DFT results

Formula	Space group	Method	Remark	Total magnetic moment per atom [μ_B/atom]
Sr2LaTaO6	P21/c	r2SCAN	-	0.00
Li2CO3·H2O	P21/c	HSE06+D3	-	0.00
RbSbO2	C2/c	r²SCAN+rVV10	-	0.00
Tb4As2Se3	Cm	r²SCANh	4f moments left out	0.00
FeCo5Ge2	P4/mmm	r2SCAN	-	1.26
Al5As3S3	Pmc21	r²SCAN+rVV10	-	0.00
NaLiMg3Zn3Be4Sc2Se14	Pm	HSEsol	-	0.00
Mg3Hf4NbN8	P-4m2	r2SCAN	the magnetic order is undecided	0.00
Hf2Zr4Pb2SnC4	P-6m2	PBEsol	-	0.00
LiRu7	P-3m1	r2SCAN	-	0.00
ReIrAl3	I41/amd	revTPSS	-	0.00
SnPO4	P21/c	r2SCAN	-	0.00
Be4Si4SbAs7	P1	HSE06	-	0.00
CoNi4Zn2Ga2Ge2	Immm	r2SCAN	-	0.00
KMn2(PO4)3	R-3	r²SCAN+U	-	0.00
Sc2WMo4	I4/mmm	r2SCAN	-	0.00
Ti4CuAu3	Pmm2	LDA	-	0.00
ReGaSi	P4/nmm	r2SCAN	-	0.00
Ru2MnSn	I4/mmm	r2SCAN	-	0.00
CoTi3O7	P-1	r2SCAN	-	0.00
SrZrVGeO	P4/nmm	r2SCAN	-	0.00
BaCaMgTe3	Cmcm	r²SCAN+rVV10	-	0.00
TiNb6Se13	P21/m	r²SCAN+rVV10	the magnetic order is undecided	0.00
monoclinic SrAl2O4	-	r²SCANh	-	0.00